Calculated properties

formula	space group	system	functional	remark	result
vacancy-compensated Al-doped Hf₀.₅Zr₀.₅O₂ (monoclinic, P21/c) with 6.25% Al on cation sites and 1.56% vacancies on O sites	-	on a (001) polar-phase template at +2% epitaxial strain, in its own energetically favored orientation, one Hf₁₅Zr₁₅Al₂O₆₃ quasirandom configuration	HSE06 on r2SCAN+rVV10 geometries	not checked against measurements	calculated band gap (counting any defect levels) 5.41 eV
aluminum bromide (AlBr₃)	P2₁/c	-	r2SCAN+rVV10//rev-vdW-DF2	on a k-mesh that can miss the band edges	calculated band gap 4.51 eV
antipolar orthorhombic (Pbca) HfO₂ with Ta on 12.5% of the cation sites and charge-compensating vacancies on 3.12% of the cation sites	-	no applied stress, one SQS realization with cell contents Hf₂₇Ta₄O₆₄	HSE06 on r2SCAN+rVV10 geometries	not checked against measurements	calculated band gap (counting any defect levels) 5.07 eV
wurtzite GaN doped with 50% Sc on the cation sites	-	(0001) film, biaxial strain ε = -1%, one quasi-random cation arrangement in a Ga₂₄Sc₂₄N₄₈ cell	r2SCAN+rVV10	the same calculation in HSE06 missed its lab check	calculated band gap (counting any defect levels) 3.22 eV
La-doped polar orthorhombic Hf₀.₅Zr₀.₅O₂ (Pca2₁) with La on 6.25% of cation sites and charge-compensating vacancies on 1.56% of O sites	-	(111) film, -2% biaxial strain, Hf₁₅Zr₁₅La₂O₆₃ SQS cell, homogeneous polarization switching via Pbcm with O crossing the cation planes	HSE06 on r2SCAN+rVV10 geometries	-	calculated band gap (at the transition state) 4.97 eV
charge-compensated Co-doped tetragonal HfO₂ (P42/nmc) with Co on 6.25% of cation sites and vacancies on 3.12% of O sites	-	no applied stress, one SQS realization with cell contents Hf₃₀Co₂O₆₂	GGA-PBEsol	not checked against measurements; the tetragonal cell is distorted, and is tetragonal only on average	calculated band gap (counting any defect levels) 0.85 eV
CaHfO₃ (perovskite)	-	+2% biaxial strain in the (110) film plane, Pnma symmetry	HSE06 on r2SCAN+rVV10 geometries	not checked against measurements	calculated band gap 6.21 eV
vacancy-compensated N-doped Hf₀.₅Zr₀.₅O₂ (monoclinic, P21/c) with 3.12% N on anion sites and 1.56% vacancies on O sites	-	on a (001) polar-phase template at 0% epitaxial strain, in its own energetically favored orientation, one Hf₁₆Zr₁₆O₆₁N₂ quasirandom configuration	r2SCAN+rVV10	not checked against measurements	calculated band gap (counting any defect levels) 3.96 eV
calcium and titanium co-doped AlN, rocksalt phase, at 16.7% and 16.7% of the cation sites, respectively	-	no applied stress, one SQS realization with cell contents Al₃₂Ca₈Ti₈N₄₈	HSE06 on r2SCAN+rVV10 geometries	this method missed its lab check	calculated band gap (counting any defect levels) 2.15 eV
PbTiO₃ (perovskite)	-	(001) epilayer with -2% biaxial strain, sp. gr. P4mm	HSE06 on r2SCAN+rVV10 geometries	not checked against measurements	calculated band gap 2.95 eV
(101̄0)-plane 180° domain wall of wz-ZnO	-	m-plane IDB*, -2% basal-plane biaxial strain	r2SCAN+rVV10	not checked against measurements; small changes of the gap are unreliable	calculated band gap (of a single domain, on the supercell's k-mesh) 1.19 eV; calculated band gap (with the walls, on the supercell's k-mesh) 1.17 eV; VBM energy measured from the VBM of a single domain 0.06 eV; change in conduction band minimum from the single-domain value 0.04 eV
α-PbO₂-type TiO₂ with 1 Mg and 2 Ta both substituting for Ti per 16 formula units	-	most stable configuration found, fully relaxed cell, C2 symmetry	HSE06 on r2SCAN+rVV10 geometries	not checked against measurements; the α-PbO2-type cell's phonons weren't tested	calculated band gap 4.29 eV
Y:HfO₂ in the antipolar Pbca phase, 6.25 cation% Y, with compensating V_O on 1.56% of O sites	-	no applied stress, one SQS realization with cell contents Hf₃₀Y₂O₆₃	GGA-PBEsol	not checked against measurements	calculated band gap (counting any defect levels) 3.88 eV
wurtzite GaN with Zn on 12.5% of the cation sites and compensating vacancies on 4.17% of the N sites	-	stress-free, one quasi-random Ga42Zn6N46 cell, uniform polarization reversal through the layered hexagonal structure	HSE06 on r2SCAN+rVV10 geometries	-	calculated band gap (at the transition state) 1.20 eV
zinc blende AlN with Mg on 16.7% of the cation sites and Si on 16.7% of the cation sites	-	stress-free, one quasi-random Al32Mg8Si8N48 cell	r2SCAN+rVV10	the same calculation in HSE06 missed its lab check	calculated band gap (counting any defect levels) 3.15 eV
monoclinic (P21/c) HfO2 with Y on 12.5% of the cation sites and F on 6.25% of the anion sites	-	stress-free, one quasi-random Hf28Y4O60F4 cell	r²SCAN	not checked against measurements	calculated band gap (counting any defect levels) 4.73 eV